Computed values

formula; symmetry; system; expt.; theory; remark; result
FeCoPtNi; Pmmm, No. 47; -; -; PW91; -; "D(E) averaged from about 0.2 eV below to about 0.2 eV above E_F 0.737 states/eV per atom; average Fermi velocity 3.601 10⁵ m/s; spin polarization near E_F -55.89 %; largest single-site spin moment (m_max) 2.933 Bohr magnetons"
ZB indium(III) phosphide; -; +1% (001) biaxial strain; unstrained InP (zincblende, F-43m): band gap = 1.34 eV (300 K); GW (G0W0@PBE); -; theoretical E_g 0.77 eV
beta-Cu2P2O7; C2/m; -0.5% biaxial strain in the (100) plane; -; CHGNet 0.3.0 (machine-learned potential); not the ground state; "strain energy E_s 0.194 meV atom⁻¹; mean in-plane normal stress in the tension-positive convention -0.520 GPa"
Hf3Se5Te; -; freestanding sheet; -; GGA-PBE; -; "lattice parameter a 6.588 Å; average nearest-neighbour interatomic distance 2.705 Å; separation of the outermost nuclei along the surface normal 3.410 Å; minimum first-shell distance around Se 2.679 Å; maximum first-shell Se–neighbour separation r_max 2.686 Å"